crystal; space group; system; method; remark; result
CrSbSe; P2₁3, cubic; 300 K; r2SCAN meta-GGA; -; "frequency below which heat is carried in 100 nm grains (50%) 65 cm-1; frequency below which heat is carried in 100 nm grains (90%) 101 cm-1"
K₂MnSe₂; Ibam, orthorhombic; -; r2SCAN+rVV10; -; "nearest neighbours (Mn–Se) 2.53 Å; nearest neighbours (K–Se) 3.27 Å"
TbAl; Pbcm, orthorhombic; -; r2SCAN meta-GGA; -; "highest mode slope 8.0 cm-1/GPa; highest mode Gruneisen parameter 1.57; least Gruneisen parameter of modes from 50 cm-1 0.6; bulk modulus 67 GPa"
Ca4BiSbO; I4mm; -; r2SCAN+rVV10 and r2SCAN; -; "elastic constant (C11) 110 GPa; elastic constant (C12) 26.5 GPa; elastic constant (C13) 27.8 GPa; elastic constant (C33) 71.8 GPa; elastic constant (C44) 30.2 GPa; elastic constant (C66) 46.1 GPa"
Sr₂CuO₂I₂; I4/mmm, tetragonal; 300 K; r2SCAN+rVV10; -; "lattice thermal conductivity (a) 4.7 W/(m K); lattice thermal conductivity (b) 4.7 W/(m K); lattice thermal conductivity (c) 0.70 W/(m K)"
SrTe₂; I4/mcm, tetragonal; -; r2SCAN+rVV10; -; "rms displacement along one axis at 0 K (Sr) 0.046 Å; rms displacement along one axis at 0 K (Te) 0.042 Å"
AgBiMo₂O₈; I-4, tetragonal; -; r2SCAN meta-GGA; -; "elastic constant (C11) 138 GPa; elastic constant (C12) 81.8 GPa; elastic constant (C13) 63.4 GPa; elastic constant (C33) 122 GPa; elastic constant (C44) 25.4 GPa; elastic constant (C66) 42.2 GPa"
ZrGeTeSe₃; Cmc2₁, orthorhombic; -; r2SCAN+SOC; The undoped crystal's own electrons and holes change the coefficient by 10 μV/K or more up to 10¹⁸ per cm³ at 600 K and up to 10¹⁹ at 900 K, and the second set's often at heavier doping and lower temperature too. Those values hang on the gap, and on giving electrons and holes the same relaxation time. r2SCAN usually makes a gap too narrow. HSE06 gives these bands a gap of 0.86 eV; "undoped Seebeck coefficient (300 K) 15 μV/K; undoped Seebeck coefficient (600 K) 5 μV/K; undoped Seebeck coefficient (900 K) 9 μV/K"
beta-sodium manganese(III) oxide; -; 300 K; r2SCAN+U; -; "median speed (heat carriers along the best direction) 3.5 km/s; median lifetime (heat carriers along the best direction) 3.0 ps"
MgGa2SiN4; I-42m; -; r2SCAN meta-GGA; -; "rms displacement at 298 K (N, c) 0.064 Å; rms displacement at 298 K (N, perpendicular to c) 0.061 Å"
BaGa2GeS6; P1; -; r2SCAN meta-GGA; -; "largest longitudinal e 0.70 C/m²; largest longitudinal d 16.6 pC/N; largest shear d 31.7 pC/N; size of hydrostatic d 5.9 pC/N; largest longitudinal g 140 mV m/N; largest thickness coupling k2 5.3 %"
YBi₂O₄Br; P4/mmm, tetragonal; 300 K; r2SCAN meta-GGA; -; "frequency below which heat is carried in 100 nm grains (50%) 75 cm-1; frequency below which heat is carried in 100 nm grains (90%) 313 cm-1"
half-Heusler NbIrSn; -; -; r2SCAN meta-GGA; signs depend on the cell's orientation; electrons' part of the Pockels coefficient (r41) -1.49 pm/V
La₂P₃N₇; C2/c, monoclinic; -; r2SCAN meta-GGA; -; "electronic permittivity 5.22; ionic permittivity 9.26; refractive index 2.29; birefringence 0.071; reflectance below the gap 0.153; electronic polarisability 20.8 Å³ per formula unit"
pyrite-type tin(IV) oxide; -; hole carriers; PBEsol on HSE06 bands; At their thermal speed the carriers would travel less than 0.5 nm between collisions, so transport in bands, which the calculation assumes, doesn't hold; highest phonon energy 85 meV
Rb2Pt3S4; Fmmm; -; r2SCAN+SOC; -; "undoped Seebeck coefficient (a, 900 K) -625 μV/K; undoped Seebeck coefficient (b, 900 K) -244 μV/K; undoped Seebeck coefficient (c, 900 K) -338 μV/K"